{"formula": "tetragonal Al₅IrCr", "sg": "#123", "case": "193Ir Mössbauer spectroscopy", "xc": "DFT (r2SCAN)", "quadrupole splitting (Ir) [mm/s]": 2.13, "field gradient Vzz (Ir) [×10²¹ V/m²]": 13.8, "field gradient's asymmetry (Ir)": 0.00}
{"formula": "Sr2ZnHfS5", "sg": "Cmc21", "xc": "r²SCAN + spin-orbit coupling", "undoped conductivity over relaxation time (a, 600 K) [×10¹⁸ per Ω m s]": 2.2e-05, "undoped conductivity over relaxation time (b, 600 K) [×10¹⁸ per Ω m s]": 2.3e-06, "undoped conductivity over relaxation time (c, 600 K) [×10¹⁸ per Ω m s]": 7.7e-06}
{"formula": "Ca3VN3", "sg": "Cmcm", "case": "O on N's site, site 8g at 0.19 0.62 0.25, in the growth that favours it most", "xc": "r²SCAN with HSE06 band edges", "remark": "further charges may be stable", "formation energy with Fermi level at valence band top (charge +1) [eV]": -0.36}
{"formula": "orthorhombic Zn₂AuAg₅", "sg": "#55", "case": "197Au Mössbauer spectroscopy", "xc": "DFT (r2SCAN)", "quadrupole splitting (Au) [mm/s]": -0.88, "field gradient Vzz (Au) [×10²¹ V/m²]": -8.13, "field gradient's asymmetry (Au)": 0.38}